Calculated properties

formula, method, remark, result
"H_ad–Ti_W complex, free-standing 2H-phase WSe2 single layer", HSE, "the same atoms are lower as another defect; such sites, shapes and spins missed their lab check", "nearest-neighbor distance of the Ti atom (to H) in the +1 charge state 1.88 Å; Bader partial charge on the Ti atom, cell charge +1 1.57 e; nearest-neighbor distance of the H atom (to Se) in the +1 charge state 1.61 Å; Bader partial charge on the H atom, cell charge +1 -0.08 e; total magnetic moment (spin only) in charge state 0 1 μ_B; nearest-neighbor distance of the Ti atom (to H) in the 0 charge state 1.89 Å"
"H_ad–Ti_Mo complex, free-standing 2H-phase MoSe2 single layer", HSE, "the same atoms are lower as another defect; such sites, shapes and spins missed their lab check", "nearest-neighbor distance of the Ti atom (to H) in the -1 charge state 1.90 Å; Bader partial charge on the Ti atom, cell charge -1 1.57 e; nearest-neighbor distance of the H atom (to Se) in the -1 charge state 1.61 Å; Bader partial charge on the H atom, cell charge -1 -0.07 e"